When ordered Rb₀.₅Na₀.₅PbSb₀.₂₅As₀.₇₅ (Cm) is calculated with HSE, the calculated band gap is 0.6 eV. When ReYbBa₂O₆ (Fm3̄m) is calculated with GGA-PBEsol, the density of states within about 0.4 eV of the Fermi level is 0.843 states/eV per atom. When the Ta₂CaO₆(010) surface (C2/m) (5.7 Å film) is calculated with HSE, the mean distance to the nearest neighbour is 1.898 Å, the distance between the film's outermost nuclei is 4.742 Å and the shortest distance between two atoms is 1.766 Å. We ran HSE on an In atom occupying a Fe lattice site in edgarite (FeNb₃S₆) (1 in 4) and found that its net spin moment of the cell is 2.701 μB and its largest spin moment on one atom is 1.629 μB. When the Ti₂Ge(101) surface (P4/nmm) (9.7 Å film) is calculated with optB88-vdW (remark: doubtful: it includes the strain energy of another functional's geometry), the surface energy is 2.4 J/m2. We ran GGA-PBEsol on ordered In₀.₂Al₀.₈As₀.₆Sb₀.₄ (Cm) and found that its formation energy is -0.3 eV/atom. When a neutral Na-on-Ba antisite defect (site 1 of 2) in Ru₂Ba₃NaO₉ (P3̄m1) (30-atom cell, from the pure elements) is calculated with HSE (remark: doubtful: it includes the strain energy of another functional's geometry), the formation energy is 4.3 eV. When a neutral Al-on-Ga antisite defect (site 2 of 2) in Al₃Ga₄Sb₇ (P1) (28-atom cell, from the pure elements) is calculated with SCAN (remark: doubtful: it includes the strain energy of another functional's geometry), the formation energy is -0.1 eV.